First-principles data

- Si: silicon with 1 F and 1 Sn added, and 3 Si removed, in charge state −1, structure 1486ff: r²SCAN energy referenced to the starting point -1.43 eV
- Al2O3: the α-Al2O3(0001) surface with 2 Cl and 2 H added, and 1 O removed, structure c59888: r²SCAN energy referenced to the starting point -0.18 eV
- AlN: AlN with 1 C and 2 O added, and 2 N removed, structure bcf5d7: PBEsol energy referenced to the starting point -0.04 eV
- SiO2: α-quartz with 1 N added and 2 O removed, in charge state +1, structure 4c9b87: PBEsol energy referenced to the starting point -0.93 eV
- SiC: 4H-SiC with 1 Al and 3 C added, and 3 Si removed, structure 301c0c: PBEsol energy referenced to the starting point -1.22 eV
- Ge: germanium with 2 C and 1 N added, and 4 Ge removed, in charge state −1, structure e0d561: PBEsol energy referenced to the starting point 0.30 eV
- MgO: MgO with 4 H added and 1 Mg removed, in charge state +2, structure 306d22: r²SCAN energy referenced to the starting point -1.30 eV
- GaSb: GaSb with 2 Si added, and 1 Ga and 2 Sb removed, in charge state −2, structure 774af5: PBEsol energy referenced to the starting point -0.09 eV
- InSe: monolayer InSe with 2 O and 1 H added, and 1 In and 1 Se removed, structure df2f15: r²SCAN energy referenced to the starting point -0.44 eV
- GaN: GaN with 1 C and 3 F added, in charge state −1, structure 139cd3: PBEsol energy referenced to the starting point -2.59 eV
- C: diamond with 1 S, 2 Si and 1 H added, and 3 C removed, in charge state −1, structure 7b1e15: r²SCAN energy referenced to the starting point -8.17 eV
- MoS2: monolayer MoS2 with 3 O and 1 Si added, structure c17a28: r²SCAN energy referenced to the starting point -0.51 eV